Calculated properties

When CaAg3Al3 (P21/m) is calculated with DFT-r2SCAN, the spectral width of the hyperbolic regime is 0.00 eV and the mean imaginary part of the interband dielectric function from 800 to 2500 nm is 32. When ordered CdGeAs0.5P1.5 (C2) is calculated with DFT-r2SCAN, the avg. Bader vol. (Cd) is 21.7 Å^3, the avg. Bader vol. (Ge) is 17.5 Å^3, the avg. Bader vol. (As) is 28.2 Å^3 and the avg. Bader vol. (P) is 26.1 Å^3. We ran r2SCAN+SOC on Bi12GeO20 (I23) and found that its valence-band spin-splitting energy is 2 meV and its spin-splitting energy ΔE (CB) is 180 meV. We ran DFT-r2SCAN on Hf4Co4Ge7 (I4/mmm) and found that its density of states at the Fermi energy including spin-orbit interaction is 0.46 per eV per atom. We ran DFT-r2SCAN on CuMgGe2O6 (C2/c) (remark: elastically unstable) and found that its D_calc is 4.96 g/cc. When TiTa4B6 (Cmmm) is calculated with DFT-r2SCAN, the avg. Bader vol. (Ti) is 8.5 Å^3, the avg. Bader vol. (Ta) is 12.9 Å^3 and the avg. Bader vol. (B) is 9.3 Å^3. We ran DFT-r2SCAN on BaAl2GeSi (P3m1) and found that its unsigned quadrupole coupling constant (QCC) of Ge is 1.37 MHz, its maximum germanium nuclear quadrupole resonance (NQR) frequency is 0.228 MHz, its Vzz(Si) is -0.80 ×10²¹ V/m² and its η of the EFG at Si is 0.00. When Lu2Co17 (P63/mmc) is calculated with DFT-r2SCAN, the avg. Bader vol. (Lu) is 13.6 Å^3 and the avg. Bader vol. (Co) is 12.1 Å^3. We ran DFT-r2SCAN on CaCuZnSi2 (I-4m2) and found that its optical absorption per unit volume of a small spherical particle in water between 400 and 700 nm is 11 μm²/μm³ and its optical absorption per unit volume of a small spherical particle in water between 700 and 1350 nm is 8.7 μm²/μm³. We ran r2SCAN+rVV10 on LiBaSbCl6 (P312) and found that its conduction-band effective mass parallel to the ab plane is 1.1 m0 and its c-axis electron effective mass is 0.81 m0. When CeNi5 (P6/mmm) is calculated with DFT-r2SCAN, the saturation magnetic polarisation Js is 0.16 T and the spin polarization at the Fermi level is -53 %. We ran DFT-r2SCAN on MgIr2In4 (R-3m) and found that its R at λ = 450 nm is 57 %, its R at λ = 550 nm is 57 %, its R at λ = 633 nm is 62 % and its R at λ = 650 nm is 63 %.